Computed values

With rev-vdW-DF2, we obtain for Sn4Ge4SeSTe6 (space group Cm) a ΔE$_{mix}$ vs. Pm Sn$_{2}$Ge$_{2}$STe$_{3}$ and Pm Sn$_{2}$Ge$_{2}$SeTe$_{3}$ of 0.052 meV/atom.